First-principles data

Formula & Space group & Case & Method & Remark & Formation energy E_f [eV] \\
\hline
rhombohedral InGaCuO4 & R3m & neutral gallium-site vacancy (V_Ga), pure-element reservoirs, 28-atom supercell & r²SCAN & doubtful: it includes the strain energy of another functional's geometry & 5.5 \\
monoclinic Si3C2Ge & P21 & neutral lithium interstitial defect (Li_i), pure-element reservoirs, 24-atom supercell & PET-OMat-S (machine-learned potential) & - & 1.2 \\